Computed values

According to rev-vdW-DF2, the band of the symmetric Hf-O stretch of O bonded to C and Hf (mixed with the O-C stretch of CH3 bonded to O; one mode per cell) at the reacting site before the step O-Hf(OMe)3* + H2O → O-Hf(OH)(OMe)2* + MeOH (earlier: Hf(OMe)4 monomer binds at O-H and loses OMe as MeOH) on alpha-cristobalite SiO2 (101) surface carrying 4.9 × 10¹⁴ single silanols/cm² (supercell cross-section 1.6 nm²) has an average length of the bonds undergoing the stretching vibration of 1.935 angstrom.